Task: estimate the DFT (PBEsol) result for BeB₂C₂ (Pnnm).
Answer: cell volume per atom 7.3 Å³/atom

Task: estimate the HSE06 hybrid DFT result for Fr₂BaSrF₆ (Fm3̄m) (remark: doubtful: it includes the strain energy of another functional's geometry).
Answer: alloy formation enthalpy from the Pm3̄m parent compounds FrSrF₃ and FrBaF₃ -0.820 meV/atom

Task: estimate the HSE06 hybrid DFT result for W2AlGaS8 (Cm).
Answer: computed minimum direct band gap 1.073 eV

Task: estimate the HSE06 hybrid DFT result for Ni₂PdS₄ (Cmmm) (at 12 GPa).
Answer: cell volume per atom 13.9 Å³/atom

Q: What does M08-SO give for KBrI2 (P63/mmc)?
A: The computed energy gap is 4.55 eV.

Q: What does DD-r²SCANH give for zinc-blende MgSe (F4̄3m) (+1.6% biaxial strain in the (001) plane)?
A: The computed minimum direct band gap is 4.352 eV.
As measured, unstrained MgSe (zinc blende, F-43m) has a band gap of 4.05 eV (300 K).

Q: What does r2SCAN meta-GGA give for BaSe₂S (Cc) (remark: doubtful: it relaxed to a cell whose proportions differ from the given one's by over 8%)?
A: The compression modulus is 21 GPa.

Q: What does HISS give for CaTaN₂ (R3̄m)?
A: The density of states within about 0.2 eV of the Fermi energy is 0.247 states/eV per atom and the Fermi-surface average of vF is 7.407 10⁵ m/s.